Calculated properties

Ru2VTa3 (Cmmm, #65) by r²SCAN → C44 76.7 GPa, C55 78.8 GPa, C66 126 GPa
MnAg2RbBr6 (P1, #1) by r2SCAN+U+rVV10 → Ag 4d contribution to N(E_F) in states per eV per Ag atom 0.44, Mn 3d contribution to N(E_F) in states per eV per Mn atom 0.047, Br 4p contribution to N(E_F) in states per eV per Br atom 0.34